DFT results

Within r²SCAN, Al2Cu2Sr (space group I4/mmm) is found to have a shear modulus of 36 GPa and a Young's modulus of 92 GPa.

Ti3Ru3PtAu (space group P2/m) was studied in r²SCAN, where its shear modulus equals 80 GPa and its Young's modulus equals 215 GPa.

Within r2SCAN+rVV10, Hg3Sb4Te4F28 (space group P-1) is found to have a shear modulus of 8 GPa and a Young's modulus of 22 GPa.

Within GGA-PBEsol, U2GeSi5 (space group I4/mmm) is found to have a shear modulus of 102 GPa and a Young's modulus of 247 GPa.

AlAu (space group Pnma) was studied in LDA, where its shear modulus equals 26 GPa and its Young's modulus equals 72 GPa.

Within r²SCAN, Ti6Hf2ScN9 (space group R-3) is found to have a shear modulus of 189 GPa and a Young's modulus of 460 GPa.

ScYS3 (space group Pnma) was studied in r²SCAN, where its shear modulus equals 39 GPa and its Young's modulus equals 100 GPa.

Within r²SCAN, NbAs (niobium arsenide) (space group Pmmn) is found to have a shear modulus of 96 GPa and a Young's modulus of 243 GPa.

Ir3BeGa2 (space group P4mm) was studied in r²SCAN, where its shear modulus equals 111 GPa and its Young's modulus equals 290 GPa.

HfCu2Si2S6 (space group C2) was studied in r²SCAN, where its shear modulus equals 30 GPa and its Young's modulus equals 80 GPa.

SrLa2Cu2O6 (space group I4/mmm) was studied in r²SCAN, where its shear modulus equals 72 GPa and its Young's modulus equals 184 GPa.

Within r²SCAN, Ag2Os2TaTi2 (space group I4/mmm) is found to have a shear modulus of 65 GPa and a Young's modulus of 170 GPa.

Within r2SCAN+rVV10, Al2WN4 (space group R-3) is found to have a shear modulus of 62 GPa and a Young's modulus of 166 GPa.

When LaB6 (Pm-3m) is measured, the Young's modulus is 479 GPa (CaB6 type). Within r²SCAN, LaB6 (space group Pm-3m) is found to have a shear modulus of 140 GPa and a Young's modulus of 334 GPa.

Mg5BaGe3 (space group Pnma) was studied in r²SCAN, where its shear modulus equals 38 GPa and its Young's modulus equals 90 GPa.

Within r²SCAN, Ba2BiGaO6 (space group Fm-3m) is found to have a shear modulus of 81 GPa and a Young's modulus of 203 GPa.

Ba6Ca6MgC13O39 (space group R3) was studied in r²SCAN, where its shear modulus equals 29 GPa and its Young's modulus equals 76 GPa.

Within r2SCAN+rVV10, ordered MgTe0.25Se0.75 (space group P-3m1) is found to have a shear modulus of 37 GPa and a Young's modulus of 93 GPa.

Within r2SCAN+rVV10, PdCs4Te2Cl2 (space group Cmmm) is found to have a shear modulus of 9 GPa and a Young's modulus of 23 GPa.

Within r²SCAN, Na2NdPd2 (space group P4/mbm) is found to have a shear modulus of 10 GPa and a Young's modulus of 27 GPa.

PtCoGe2 (space group Pmn2_1) was studied in r²SCAN, where its shear modulus equals 76 GPa and its Young's modulus equals 194 GPa.

Within r²SCAN, Be2Pd3Th (space group P6/mmm) is found to have a shear modulus of 68 GPa and a Young's modulus of 177 GPa.

α-sodium metavanadate was studied in r²SCAN, where its shear modulus equals 21 GPa and its Young's modulus equals 52 GPa.

Lu2Mn2O7 (space group Fd-3m) was studied in r²SCAN, where its shear modulus equals 126 GPa and its Young's modulus equals 318 GPa.

Within r2SCAN+rVV10, K4Na14Ba9O18 (space group P-3m1) is found to have a shear modulus of 30 GPa and a Young's modulus of 75 GPa.

Within r²SCAN, Ti6TaPd9 (space group P4/nmm) is found to have a shear modulus of 52 GPa and a Young's modulus of 143 GPa.

Bi3CuZr2 (space group P-4m2) was studied in r2SCAN+rVV10, where its shear modulus equals 43 GPa and its Young's modulus equals 111 GPa.

InSbO4 (indium antimonate) (space group I4_1md) was studied in r²SCAN, where its shear modulus equals 75 GPa and its Young's modulus equals 198 GPa.

Within r2SCAN+rVV10, MoBe6Hg32LiSe40 (space group P-4) is found to have a shear modulus of 15 GPa and a Young's modulus of 42 GPa.

Within GGA-PBEsol, Pb4Au3CoY4 (space group P-43m) is found to have a shear modulus of 36 GPa and a Young's modulus of 93 GPa.

NaCaMg4Cr4Si5O24As (space group I-4c2) was studied in r2SCAN+U, where its shear modulus equals 73 GPa and its Young's modulus equals 186 GPa.

Within r²SCAN, CaAl3 (space group Pm-3m) is found to have a shear modulus of 61 GPa and a Young's modulus of 138 GPa.